Simulation summary

formula, symmetry, case, theory, remark, result
Zr4Cd, C2/m, -, DFT-LDA, doubtful: it includes the strain energy of another functional's geometry, formation energy -0.02 eV/atom
trigonal HgB2C8N8, No. 164, at 1 GPa, B3PW91, -, computed smallest direct gap 6.650 eV